At the GGA-PBEsol level, Al_5 on clean rutile TiO2(110) (lowest total energy among the structures sampled, no cluster-surface reaction) (remark: the same calculation in r2SCAN+rVV10 missed its lab check; an atom lies within the surface; the lowest form lies wholly beneath the top layer; depends on the slab's thickness) shows a per-atom energy with the bulk metal as zero of -0.73 eV, a mean adsorption energy per atom relative to free atoms (positive = exothermic) of 4.54 eV and a splitting energy into 3-atom + 2-atom adsorbed clusters of -1.67 eV.
According to r²SCAN on PBEsol geometries, a random distribution of Cl on the Al sublattice of Al3Sc [Pm-3m] (concentration 16% on the aluminum sublattice, 12.0 per 100 sites overall) (remark: many defects may have changed form on relaxing) has an estimated relative weight of Sc states in the Fermi-level PDOS of 66 %, an estimated relative weight of Al states in the Fermi-level PDOS of 28 % and an estimated relative weight of Cl states in the Fermi-level PDOS of 7 %.
According to rev-vdW-DF2, the band of the symmetric Sn-H stretch of SnH3 bonded to Ge (one mode per cell) at the reacting site after the step SnH4(g) → SnH3* + H* (at neighbouring atoms of two dimers in one row (bare Ge and bare Ge)) on pristine Si(001)(2×1) (A_cell = 2.4 nm²) (remark: the product may have lower forms) has a ν̃_harm of 1822 1/cm.
At the B3LYP-D4/C-PCM with no outer waters level, [SiO2(C9H6NO)(OH)]2- in aqueous media (tetrahedral, singlet, ligand bound by 1 phenolic O; ligand, in any protonation state: 8-hydroxyquinolinate) shows an O–H bond length for the most positively charged H of 0.968 Å, a zero-point energy correction of 395.8 kJ/mol and a coordination number of the Si center of 4.
According to r²SCAN, an O vacancy holding one H (charge 0; as H on metal; the missing O was bonded to 2 In and 1 Zn; nearest metals In at 1.6 Å, Zn at 2.4 Å, In at 2.4 Å, Ga at 3.0 Å and In at 3.7 Å) in low-density a-InGaZnO4 (ρ = 4.75 g/cm³) (remark: not checked against measurements; a learned potential made the glass; it may ionize in a larger cell; this form is never the stable one in HSE06) has an In, Ga and H hyperfine-induced ESR width (SD of the full spectrum about its centre) of 297.5 mT, a root-mean-square width of the entire electron spin resonance spectrum arising from indium, gallium and hydrogen hyperfine interactions (neglecting the nucleus that broadens it most) of 77.2 mT and a spin participation ratio (as a fraction of a cell of about 170 atoms) of 0.056.
At the r²SCAN level, the 13 non-hydroxyl O atoms (those within 4 Å of the defect) at interstitial H (charge -1; as a hydroxyl; nearest metals Zn at 2.4 Å, In at 2.7 Å, In at 3.1 Å, Ga at 3.1 Å and Ga at 3.2 Å) in amorphous InGaZnO_x (In/Ga/Zn molar ratio 4/1/1) (remark: not checked against measurements; a learned potential made the glass; it may ionize in a larger cell; metals trap two of the electrons, and in HSE06 such forms are almost never as stable as charge +1; includes a lasting rearrangement of the glass; without the cell's charged background, about 0.2 eV higher per unit of positive charge) shows a mean O 1s binding energy shift in the initial-state approximation, relative to the same atoms without the defect of 0.10 eV.
At the optB86b-vdW on r²SCAN geometries level, dissolved Pd in TaN [P-6m2] (rich limits set by the pure elements or spontaneous vacancies, ignoring other compounds) (remark: the same calculation in r2SCAN missed its lab check; this route is in doubt) shows an equilibrium E_a for N-vacancy-assisted diffusion from the ground-state site, Ta-rich of 8.55 eV and an equilibrium activation energy for diffusion by the N vacancy mechanism, relative to its most stable site (N-rich limit) of 16.55 eV.
According to r²SCAN-D4/SMD//B3LYP-D4, NH3-mediated hydrolytic cleavage of the Si–Si bond of the silicon model cluster SiHF2-SiH3 in water (3 additional explicit H₂O, etchant at 1 mol L⁻¹, associative reaction path) (remark: this method missed its lab check) has a largest free energy barrier at 25 °C measured from the reactants or any preceding minimum of 49.6 kJ/mol and a log10 k (Eyring, per bond, k in s⁻¹, 25 °C, 1 M etchant) of 4.1.
At the rev-vdW-DF2 level, SiH3SiHSiH3 on NiSi(111) with mixed Ni/Si termination and an iPr-amd precoverage of 1.3 per nm² (1.54 nm² cell, iPr-amd: N,N'-diisopropylacetamidinate) (remark: an adsorbed state may be short-lived) shows a net charge of the adsorbed species by Bader analysis of -0.15 e, a ΔΦ (after minus before adsorption) of 0.23 eV and a highest harmonic wavenumber of the adsorbate of 2160 1/cm.
At the r²SCAN level, Ge on Si's site next to interstitial Na in alpha-quartz SiO2 [P3221] (net spin 1 μB at charge 0 and 0 μB at charge -1, in a metastable form at charge -1) (remark: one charge is never the lowest (negative U); such energies were too low in their lab check) shows a vertical emission energy for radiative capture of an electron by the defect in charge state 0 of 0.35 eV, a vertical photoionisation energy for electron release from charge state -1 of 3.76 eV, an E_em^vert (h⁺ capture, initial q = -1) of 2.85 eV and a vertical hole photoionization energy of the defect in charge state 0 of 6.26 eV.
According to r²SCAN+rVV10, polar orthorhombic (Pca21) Hf0.5Zr0.5O2 with La on 12.5% of the cation sites and compensating vacancies on 3.12% of the O sites (clamped to the polar phase's (001) plane at 0% biaxial strain, in its own lowest orientation, one quasi-random Hf14Zr14La4O62 cell) has an ECN(O) of 3.2 and a mean bond length at O sites of 2.145 Å.
At the optB88-vdW on rev-vdW-DF2 geometries level, an ordered monolayer of the thiol C6H5F9S (R-SH → RS* + ½ H2, R = 1H,1H,2H,2H-perfluorohexyl) on clean Cu(100) (surface density 2.63 molecules per nm², 1 in each cell) (remark: not checked against measurements; without the metal adatoms that real thiolates bind) shows a reaction energy per molecule relative to the uncoated surface and gas-phase molecules (negative = favorable) of -2.05 eV.
At the rev-vdW-DF2 level, the HfSi(210) surface step from H2O* + Cl* to HCl* + OH* (reaction on the Si-terminated slab, bulk cell b < c < a) (remark: this method missed its lab check; freeing the products takes more than this barrier; no saddle was found on the path; a reactant or product has no intact minimum) shows an E_a along the proposed path (from separately adsorbed reactants) of 1.16 eV.
At the transition-state theory on ωB97M-V//r²SCAN+rVV10 level, the ligand transfer F* + TiCl4 → Cl* + TiFCl3, which hands Cl to a top Sc atom (originally bonded to 5 F) on fivefold-coordinated site on ScF3(100) (A = 1.62 nm² per surface cell) (remark: r2SCAN+rVV10 missed its lab check on barriers; a higher saddle may lie on the way; a lower path may exist; the products lie above the transition state) shows a log10 of the surface reaction rate constant in s⁻¹ at 150 °C, from the adsorbed state of 4.0, a log10 of the surface reaction rate constant in s⁻¹ at 250 °C, from the adsorbed state of 5.9 and a log10 of the surface reaction rate constant in s⁻¹ at 350 °C, from the adsorbed state of 7.1.
According to r²SCAN, Pt at the Σ17 (530)[001] STGB in bcc Mo (area per solute atom of 0.87 nm²) (remark: not checked against measurements) has a free surface segregation energy E_seg (bulk Mo substitutional reference, most stable site on either fracture surface, exothermic negative) of -1.77 eV.
At the HSE level, a gallium dangling bond back-bonded to three N atoms with an Cl atom added, near the interface of Si3N4 on the polar faces of Al0.25Ga0.75N (in Al0.25Ga0.75N, 0.6 Å from the metal-polar Al0.25Ga0.75N(0001)/Si3N4 interface (no. 1)) (remark: one site in one model; shallow levels aren't counted; a lower structure may be missing; the passivant also bonds to other atoms; the carrier is trapped on other atoms nearby) shows a stable charge state at the VBM of Al0.25Ga0.75N of 1 e and a thermodynamically stable charge state at E_F = E_CBM in Al0.25Ga0.75N of 0.00 e.